Calculated properties

We ran DFT-HSE06 on a (100)-oriented surface of BaLaNiRuO6 [I-4, no. 82] (8.3 Å thick) and found that its magnetic moment is 0.50 μB per atom. When ordered PbCdS1.5Te0.5 [Cm, no. 8] is calculated with DFT-HSE06, the computed smallest direct gap is 1.711 eV. We ran HISS on a (10-10)-oriented surface of Zr3RhGa5 [P-62m, no. 189] (11.4 Å thick) and found that its work function is 3.70 eV. We ran DFT-PBEsol on a Te atom occupying a Ca lattice site in CaCuO2 [P4/mmm, no. 123] (substitution level 1/8) and found that its substitution energy is 5.22 eV.